Task: estimate the MACE-MPA-0 (machine-learned potential) result for PdTi$_3$Ge$_2$Si$_2$ (Pm) (remark: without LO-TO splitting).
Answer: highest optical phonon frequency at Γ 282 cm⁻¹

Q: What does r2SCAN give for CdHgZnS3 (P3m1)?
A: The C33 is 113.1 GPa, the C44 is 16.71 GPa, the Hill-averaged Poisson ratio is 0.363, the polycrystalline P-wave velocity is 4.000 km s⁻¹, the polycrystalline transverse sound velocity is 1.857 km s⁻¹ and the Debye temperature derived from elastic moduli is 217.1 K.